DFT results

Q: What does a dielectric-dependent hybrid+SOC give for SrZrO3/Ba0.5Sr0.5ZrO3 on PbZrO3(001)?
A: The VBM of the first layer relative to the second layer is -0.0862 eV, the theoretical bandgap of the first layer is 5.91 eV and the theoretical bandgap of the second layer is 5.49 eV.

Task: estimate the a dielectric-dependent hybrid+SOC result for the Ba0.5Sr0.5ZrO3–La0.5Y0.5LuO3 heterointerface grown on SrZr0.25Sn0.75O3(001).
Answer: VBM of the first layer relative to the second layer -1.08 eV, theoretical bandgap of the first layer 5.58 eV and theoretical bandgap of the second layer 6.44 eV